| Compound | Case | Method | Remark | Result |
|---|---|---|---|---|
| gas-phase reaction MoCl5 + SiH3OH → Mo(OSiH3)Cl4 + HCl | second reactant: a molecular model of a lone silanol, in its smallest model; surface modeled: silica | r2SCAN-D4//ωB97X-D3(BJ) | not checked against measurements | molar reaction enthalpy ΔrH at T = 298 K -31.7 kJ/mol |
| gas-phase oxidative insertion of Rh(Me-amd)(CO)₂ into H₂O to form RhH(Me-amd)(OH)(CO)₂ | Me-amd: N,N'-dimethylacetamidinate | PW6B95-D3(BJ)//ωB97X-D3(BJ) | the same calculation in ωB97M-V missed its lab check on transition metals' reaction enthalpies; a species has a lower, rearranged form | molar reaction enthalpy ΔrH at T = 298 K 100.6 kJ/mol |
| gas-phase ligand exchange NiCl2 + Si(CH3)3(N(CH3)2) → Ni(N(CH3)2)Cl + SiCl(CH3)3 | - | ωB97M-V//ωB97X-D3(BJ) | not checked against measurements | molar reaction enthalpy ΔrH at T = 298 K 4.9 kJ/mol; reaction free energy ΔG at 100 °C and 1 bar -0.1 kJ/mol; reaction free energy ΔG at 200 °C and 1 bar -1.9 kJ/mol; reaction free energy ΔG at 300 °C and 1 bar -3.8 kJ/mol; reaction free energy ΔG at 400 °C and 1 bar -5.7 kJ/mol |
| TiBr₄ + CH₃CH₂OH → Ti(CH₃CH₂O)Br₃ + HBr (gas-phase protonolysis) | - | PBE0-D3(BJ)//ωB97X-D3(BJ) | the same calculation in ωB97M-V missed its lab check on transition metals' reaction enthalpies | molar reaction enthalpy ΔrH at T = 298 K -19.9 kJ/mol |
| formation of Ru(SiH₂Cl)Cl₃ from RuCl₄ and SiH₂ via gas-phase insertion | - | CCSD(T)//ωB97X-D3(BJ) | the same calculation in ωB97M-V missed its lab check on transition metals' reaction enthalpies; a ground state's spin is unsure | molar reaction enthalpy ΔrH at T = 298 K -371.5 kJ/mol |
| MoCl₂I₃ + HI → MoClI₄ + HCl (gas-phase protonolysis) | - | PBE0-D3(BJ)//ωB97X-D3(BJ) | the same calculation in ωB97M-V missed its lab check on transition metals' reaction enthalpies | molar reaction enthalpy ΔrH at T = 298 K -12.3 kJ/mol |
| gas-phase silylation Mo(CH2CHCH2)Cp(CO)2 + SiHCl3 → Mo(SiCl3)Cp(CO)2 + CH3CHCH2 | - | ωB97M-V//ωB97X-D3(BJ) | not checked against measurements; an atom bridges the metal and another atom in the product | molar reaction enthalpy ΔrH at T = 298 K 24.6 kJ/mol; reaction free energy ΔG at 100 °C and 1 bar 16.6 kJ/mol; reaction free energy ΔG at 200 °C and 1 bar 15.1 kJ/mol; reaction free energy ΔG at 300 °C and 1 bar 13.8 kJ/mol; reaction free energy ΔG at 400 °C and 1 bar 12.6 kJ/mol |
| gas-phase protolysis SiH(CH3)3 + CH3C(O)OH → SiH(CH3)2(OC(CH3)(O)) + CH4 | - | r2SCAN-D4//ωB97X-D3(BJ) | - | molar reaction enthalpy ΔrH at T = 298 K -103.5 kJ/mol |
| gas-phase protolysis SiH3N(CH3)2 + (CH3)2NNH2 → SiH2(N(CH3)2)(NHN(CH3)2) + H2 | - | r2SCAN-D4//ωB97X-D3(BJ) | - | molar reaction enthalpy ΔrH at T = 298 K -64.6 kJ/mol |
| gas-phase ligand exchange Ti(CH3)2Cp2 + AlCl3 → Ti(CH3)Cp2Cl + Al(CH3)Cl2 | - | PW6B95-D3(BJ)//ωB97X-D3(BJ) | not checked against measurements | molar reaction enthalpy ΔrH at T = 298 K -52.4 kJ/mol |
| the gas-phase ligand exchange PtH(MeCp)(CH3)2 + AlH3 → PtH2(MeCp)(CH3) + AlH2(CH3) | - | ωB97M-V//ωB97X-D3(BJ) | not checked against measurements | molar reaction enthalpy ΔrH at T = 298 K -67.2 kJ/mol; reaction free energy ΔG at 100 °C and 1 bar -75.0 kJ/mol; reaction free energy ΔG at 200 °C and 1 bar -77.1 kJ/mol; reaction free energy ΔG at 300 °C and 1 bar -79.1 kJ/mol; reaction free energy ΔG at 400 °C and 1 bar -81.2 kJ/mol |
| gas-phase abstraction Ti(CH3CH(CH3)O)4 + CH3 → Ti(CH3CH(CH2)O)(CH3CH(CH3)O)3 + CH4 | - | r2SCAN-D4//ωB97X-D3(BJ) | the same calculation in ωB97M-V missed its lab check on transition metals' reaction enthalpies | molar reaction enthalpy ΔrH at T = 298 K -11.7 kJ/mol |
| gas-phase protolysis Ir(CH2CHCHCH2)Cp + N2H4 → Ir(CH2CHCHCH2)(NH2NH) + CpH | - | r2SCAN-D4//ωB97X-D3(BJ) | the same calculation in ωB97M-V missed its lab check on transition metals' reaction enthalpies | molar reaction enthalpy ΔrH at T = 298 K 133.2 kJ/mol |
| Sb(N(CH₃)₂)3 + Cl → Sb(CH₃NCH₂)(N(CH₃)₂)2 + HCl (gas-phase abstraction) | - | r2SCAN-D4//ωB97X-D3(BJ) | - | molar reaction enthalpy ΔrH at T = 298 K -69.7 kJ/mol |
| formation of Mo(SiCl₂I)I₃ from MoI₄ and SiCl₂ via gas-phase insertion | - | PW6B95-D3(BJ)//ωB97X-D3(BJ) | the same calculation in ωB97M-V missed its lab check on transition metals' reaction enthalpies; the bond is only partly broken in the product | molar reaction enthalpy ΔrH at T = 298 K -122.9 kJ/mol |
| Sn(CH₃)₄ + CH₃CH₂OH → Sn(CH₃CH₂O)(CH₃)₃ + CH₄ (gas-phase protonolysis) | - | CCSD(T)//ωB97X-D3(BJ) | - | molar reaction enthalpy ΔrH at T = 298 K -56.2 kJ/mol |
| RhH(CO)₄ + CH₃C(O)OH → Rh(CH₃C(O)O)(CO)₄ + H₂ (protonolysis, gas phase) | - | PW6B95-D3(BJ)//ωB97X-D3(BJ) | the same calculation in ωB97M-V missed its lab check on transition metals' reaction enthalpies | molar reaction enthalpy ΔrH at T = 298 K 50.2 kJ/mol |
| gas-phase abstraction Pt(acac)2 + O → Pt(CH₃C(O)CHC(CH₂)O)(acac) + OH | acac: acetylacetonate | r2SCAN-D4//ωB97X-D3(BJ) | the same calculation in ωB97M-V missed its lab check on transition metals' reaction enthalpies | molar reaction enthalpy ΔrH at T = 298 K -66.3 kJ/mol |
| the gas-phase addition VOCl3 + BCl3 → V(BCl2O)Cl4 | - | PBE0-D3(BJ)//ωB97X-D3(BJ) | not checked against measurements | molar reaction enthalpy ΔrH at T = 298 K 32.1 kJ/mol |
| Al(NH₂)₂F + NH₃ → Al(NH₂)₃ + HF (gas-phase protonolysis) | - | PBE0-D3(BJ)//ωB97X-D3(BJ) | - | molar reaction enthalpy ΔrH at T = 298 K 100.3 kJ/mol |
| gas-phase abstraction Rh(cod)Cp + Br → Rh(cyclo[CH2CH2CHCHCH2CHCHCH])Cp + HBr | cod: 1,5-cyclooctadiene | ωB97M-V//ωB97X-D3(BJ) | this method missed its lab check on transition metals' reaction enthalpies | molar reaction enthalpy ΔrH at T = 298 K 12.9 kJ/mol; reaction free energy ΔG at 100 °C and 1 bar 0.0 kJ/mol; reaction free energy ΔG at 200 °C and 1 bar -3.8 kJ/mol; reaction free energy ΔG at 300 °C and 1 bar -7.7 kJ/mol; reaction free energy ΔG at 400 °C and 1 bar -11.7 kJ/mol |
| In(NH₂)F₂ + NH₃ → In(NH₂)₂F + HF (gas-phase protonolysis) | - | r2SCAN-D4//ωB97X-D3(BJ) | - | molar reaction enthalpy ΔrH at T = 298 K 47.2 kJ/mol |
| MoCl₃I + HI → MoCl₂I₂ + HCl (gas-phase protonolysis) | - | PW6B95-D3(BJ)//ωB97X-D3(BJ) | the same calculation in ωB97M-V missed its lab check on transition metals' reaction enthalpies | molar reaction enthalpy ΔrH at T = 298 K -10.7 kJ/mol |
| gas-phase reaction of CoH(PF₃)₃ with SiH₂Cl₂ giving the oxidative-addition product CoH(SiH₂Cl)Cl(PF₃)₃ | - | ωB97M-V//ωB97X-D3(BJ) | this method missed its lab check on transition metals' reaction enthalpies; an atom bridges the metal and another atom in the product | molar reaction enthalpy ΔrH at T = 298 K -51.9 kJ/mol; reaction free energy ΔG at 100 °C and 1 bar 19.4 kJ/mol; reaction free energy ΔG at 200 °C and 1 bar 38.9 kJ/mol; reaction free energy ΔG at 300 °C and 1 bar 58.3 kJ/mol; reaction free energy ΔG at 400 °C and 1 bar 77.6 kJ/mol |